DFT results

β-Si₃N₄ (0001) with surface densities of 6.0 nm⁻² for NH₂ and 6.0 nm⁻² for NH, surface N atom (bonded to 2 H and Si, and to Si of the adsorbate; donating an H bond to N; level with the adsorbate-free surface's top heavy atom) beside intact adsorbed SiH2, coverage 0.67 × 10¹⁴ cm⁻² by r2SCAN on r2SCAN+rVV10 geometries -> ground-state q_Bader(N) -1.73 e, N Bader charge (core-hole state, incl. hole charge) -1.52 e